{"formula": "InGaS3", "sg": "Cmc2_1", "xc": "PBEsol+D3", "hole effective mass (harmonic mean over directions) [mₑ]": 0.782}
{"formula": "C5Cl3MnO5Sn", "sg": "P2_1/c", "case": "biaxial ε_∥ = +1%, (001) plane", "xc": "rVV10", "m_e* [mₑ]": 1.82}
{"formula": "chalcopyrite AgGaS2", "sg": "I-42d", "case": "-0.8% biaxial strain in the (110) plane", "xc": "DFT (PBEsol)", "hole effective mass (harmonic mean over directions) [mₑ]": 0.362, "total energy per atom referenced to zero strain [meV per atom]": 1.045, "mean in-plane normal stress in the tension-positive convention [GPa]": -0.914}
{"formula": "Pb3Ti2SnO9", "sg": "Cm", "xc": "AM05", "remark": "doubtful: it includes the strain energy of another functional's geometry", "E_f [eV/atom]": -2.12}